DFT results

formula  method  remark  d_min(C–Mo), adsorbate C to surface Mo [angstrom]  d_min(O–Mo), adsorbate O to surface Mo [angstrom]  d_min(Si–Mo), adsorbate Si to surface Mo [angstrom]  d_min(H–Mo), adsorbate H to surface Mo [angstrom]  maximum C-C bond length within the adsorbate [angstrom]  r(C–O) within the adsorbate [angstrom]
Mo(110) with adsorbed SiH3OC(CH3)(CHC(CH3)(O))  rev-vdW-DF2  a lower, chelated state may have been missed; some starts fell apart, so it may be short-lived  2.23  2.10  2.57  1.80  1.52  1.42